[rev-vdW-DF2] WTeSe [Pm]: formation energy = -0.28 eV/atom
[PET-OMAD-S+D3(BJ) (machine-learned potential)] 6R-PbI2 [R-3m], sheet, 1 layer: formation energy = -0.81 eV/atom
[r2SCAN+rVV10] InGaS3 [C2/m] (remark: doubtful: it includes the strain energy of another functional's geometry): formation energy = -0.83 eV/atom
[DFT (PBE)] Pd8GeSi7 [Pm] (remark: doubtful: it includes the strain energy of another functional's geometry): formation energy = -0.47 eV/atom
[r2SCAN+D3(BJ)] Ba8Bi2AsP [Amm2] (remark: doubtful: it includes the strain energy of another functional's geometry): formation energy = -0.95 eV/atom
[DFT (PBEsol)] B2PN [Cm]: formation energy = -0.49 eV/atom
[DFT (LDA)] InGa5Te6 [Cm], freestanding sheet, 1L (remark: doubtful: it includes the strain energy of another functional's geometry): formation energy = -0.26 eV/atom
[r2SCAN+rVV10] pretulite (ScPO4) (remark: doubtful: it includes the strain energy of another functional's geometry): formation energy = -3.28 eV/atom
[DFT (r2SCAN)] Al2PAs [R3m]: formation energy = -0.68 eV/atom
[PBE+D3(BJ)] Li2SO [P63mc]: formation energy = -1.23 eV/atom
[optB88-vdW] tetragonal WSi2 [I4/mmm] (remark: doubtful: it includes the strain energy of another functional's geometry): formation energy = -0.16 eV/atom; vs measured: formation enthalpy -22 kcal/mol (C11 tetragonal)
[DFT (PBE)] Fe2CoNi [P4/mmm] (remark: doubtful: it includes the strain energy of another functional's geometry): formation energy = 0.02 eV/atom
[DFT (LDA)] Mg2CdZnO4 [Pm]: formation energy = -2.03 eV/atom
[DFT (r2SCAN)] Ti4W2NbMoSi8 [Amm2]: formation energy = -0.33 eV/atom
[DFT (r2SCAN)] Na4MgZnSi2O8 [P1]: formation energy = -2.55 eV/atom
[DFT (PBEsol)] TaSi5C6 [P3m1]: formation energy = -0.12 eV/atom
[TPSS] Na3Ta2NbO9 [P-3m1] (remark: doubtful: it includes the strain energy of another functional's geometry): formation energy = -2.55 eV/atom
[DFT (PBE)] Ga5As4Sb [Cm]: formation energy = -0.30 eV/atom
[DFT (PBE)] TiO2 [P6222]: formation energy = -3.03 eV/atom; vs measured: TiO2 (phase not stated): formation enthalpy -944 kJ/mol (298 K)
[DFT (PBE)] Ti2TaNbRu4 [P4/mmm]: formation energy = -0.49 eV/atom
[DFT (PBE)] Pd2SiGe [Pmc21] (remark: doubtful: it includes the strain energy of another functional's geometry): formation energy = -0.47 eV/atom
[SevenNet-l3i5 (machine-learned potential)] BaPbSO5 [Cm]: formation energy = -1.90 eV/atom
[MACE-MPA-0 (machine-learned potential)] CuAlTi2O6 [R3]: formation energy = -2.69 eV/atom
[PET-OMat-S (machine-learned potential)] Ta2NbN3 [P-62c]: formation energy = -1.14 eV/atom